Calculations on the band of the C-C stretch of CH bonded to two C and Hf (mixed with the rock of CH3 bonded to N; the lower in wavenumber of 2 such; one mode per cell) at the reacting site before the step O-Hf(C5H5)(NMe2)2* → O-HfH(C5H5)(NMe2)* + MeN=CH2 (earlier: HfCp(NMe2)3 binds at O-H and loses NMe2 as HNMe2) on α-cristobalite SiO2(101) slab bearing 4.9 single silanols (≡Si-OH) per square nanometer of surface (in-plane cell area of 1.6 nm²) with GGA-PBEsol (remark: not checked against measurements) yield an out-of-plane IR intensity per cell of 0.5 km/mol.
With GGA-PBEsol, we obtain for the band of the bend of SiH bonded to three Si (4 modes per cell) beside the reacting site before the step AsH3(g) → AsH2* + H* (at two bonded surface atoms (bare Si and bare Si)) on otherwise H-covered Si(110) (1.3 nm² cell) (remark: not checked against measurements) an out-of-plane IR intensity per cell of 1.7 km/mol.
With r2SCAN+rVV10, we obtain for the band of the Ga-O stretch of O bonded to Ga and Si (mixed with the Si-O stretch of O bonded to Ga and Si; 2 modes per cell) at the reacting site after the step O-H* + O-SiH3* → (O)2SiH2* + H2 (earlier: SiH3(NiPr2) binds at O-H and loses NiPr2 as HNiPr2) on amorphous InGaZnO4 with 6.9 OH per nm² (1.2 nm² cell) (remark: not checked against measurements; one small patch, and a learned potential made the glass; the product may have lower forms) an out-of-plane IR intensity per cell of 17 km/mol.